| Formula | Symmetry | System | Functional | Remark | Result | experimental value |
|---|---|---|---|---|---|---|
| anti-Ruddlesden–Popper Ba<sub>4</sub>As<sub>2</sub>O | I4/mmm | +2.4% biaxial strain in the (100) plane | PBEsol+D3 | - | hole effective mass (harmonic mean over directions) 0.275 m₀; strain energy E<sub>s</sub> 11.04 meV per atom; average in-plane stress (tensile positive) 2.216 GPa | - |
| Sb2O3 | Fd-3m | - | LDA | - | hole effective mass (harmonic mean over directions) 1.829 m₀ | - |
| orthorhombic SnGe<sub>2</sub>SiO<sub>8</sub> | Imm2 | at 4 GPa | LDA | - | hole effective mass (harmonic mean over directions) 1.261 m₀ | - |
| hexagonal AlBN<sub>2</sub> | P-6m2 | at 0.5 GPa | MS2 | doubtful | hole effective mass (harmonic mean over directions) 1.845 m₀ | - |
| chalcopyrite InAgS<sub>2</sub> | I-42d | - | PBEsol | doubtful: the gap is so narrow that the bands may be inverted | hole effective mass (harmonic mean over directions) 0.142 m₀ | - |
| monoclinic ordered Cd<sub>0.25</sub>Zn<sub>0.75</sub>Te | Cm | -2.25% biaxial strain in the (001) plane | WC | - | hole effective mass (harmonic mean over directions) 0.191 m₀; strain energy E<sub>s</sub> 6.441 meV per atom; average in-plane stress (tensile positive) -1.542 GPa | - |
| monoclinic Si<sub>2</sub>GeO<sub>6</sub> | C2 | - | PBEsol | doubtful | hole effective mass (harmonic mean over directions) 3.299 m₀ | - |
| monoclinic SnSi<sub>2</sub>O<sub>6</sub> | C2 | - | r2SCAN | doubtful | hole effective mass (harmonic mean over directions) 2.954 m₀ | - |
| monoclinic Ti<sub>2</sub>ZrPb<sub>3</sub>O<sub>9</sub> | Pm | - | LDA | doubtful | hole effective mass (harmonic mean over directions) 0.513 m₀ | - |
| rhombohedral TiSiC<sub>2</sub> | R3m | - | PBE | - | hole effective mass (harmonic mean over directions) 1.408 m₀ | - |
| monoclinic Al<sub>2</sub>Ga<sub>3</sub>InN<sub>6</sub> | Cm | - | PBEsol | doubtful | hole effective mass (harmonic mean over directions) 0.594 m₀ | - |
| hexagonal HfBaSi3O9 | P-6c2, No. 188 | ε_biax = +1.6% in the (0001) plane, all other strains zero | r2SCAN | doubtful | hole effective mass (harmonic mean over directions) 2.467 m₀ | - |
| β-Si<sub>3</sub>N<sub>4</sub> | - | at 3 GPa | GFN1-xTB (tight binding) | - | hole effective mass (harmonic mean over directions) 1.656 m₀ | - |
| tetragonal Ti<sub>2</sub>N<sub>2</sub>O | I4/mmm | - | PBE+U | doubtful | hole effective mass (harmonic mean over directions) 0.537 m₀ | - |
| orthorhombic Hg<sub>3</sub>Cd<sub>3</sub>Mg<sub>2</sub>Te<sub>8</sub> | P222 | - | vdW-DF-cx | - | hole effective mass (harmonic mean over directions) 0.141 m₀ | - |
| Ge1 Mg1 O6 Ti2 | #146 | - | GLLB-SC | - | hole effective mass (harmonic mean over directions) 3.381 m₀ | - |
| tetragonal TiZrBa<sub>2</sub>O<sub>6</sub> | P4/mmm | - | PBEsol | doubtful | hole effective mass (harmonic mean over directions) 1.269 m₀ | - |
| orthorhombic MgSiO<sub>3</sub> | Pbcn | +2.4% biaxial strain in the (001) plane, other dimensions held | LDA | - | hole effective mass (harmonic mean over directions) 2.574 m₀; strain energy E<sub>s</sub> 9.775 meV per atom; average in-plane stress (tensile positive) 6.184 GPa | - |
| monoclinic Sn<sub>2</sub>Zn<sub>2</sub>P<sub>3</sub>As | C2 | +2% biaxial strain in the (010) plane | GLLB-SC | - | hole effective mass (harmonic mean over directions) 0.148 m₀ | - |
| alpha-SnS | - | - | rVV10 | doubtful | hole effective mass (harmonic mean over directions) 0.409 m₀ | hole mass 0.95 m_e (orthorhombic, density-of-states) |
| MgCd2ZnS4 | P3m1 | - | PBEsol | - | hole effective mass (harmonic mean over directions) 0.432 m₀; G<sub>H</sub> 19.50 GPa; Hill-averaged Young's modulus 53.05 GPa; elastic constant C<sub>11</sub> 88.92 GPa; elastic constant C<sub>12</sub> 51.48 GPa | - |
| 1T-HfS<sub>2</sub> | - | -1% uniaxial strain along [1-100] | LDA | - | hole effective mass (harmonic mean over directions) 0.628 m₀ | - |
| rhombohedral HfFe<sub>2</sub>SrO<sub>6</sub> | R3 | +2% biaxial strain in the (0001) plane | r2SCAN | doubtful | hole effective mass (harmonic mean over directions) 3.036 m₀ | - |
| rhombohedral NbBiLi<sub>2</sub>O<sub>6</sub> | R-3 | - | PBE | doubtful | hole effective mass (harmonic mean over directions) 2.245 m₀ | - |